Calculated properties

Calculations on the isolated neutral Cr–Pb diatomic system (head-on approach along the lowest potential curve found, at the stated c.m. energy) with scalar-relativistic ωB97M-V (remark: not checked against measurements; lacks spin-orbit coupling, which matters here) yield a distance of closest approach (at 1 eV) of 2.106 Å, a distance of closest approach (at 3 eV) of 1.954 Å, a distance of closest approach (at 10 eV) of 1.714 Å, a distance of closest approach (at 30 eV) of 1.459 Å and a distance of closest approach (at 100 eV) of 1.162 Å.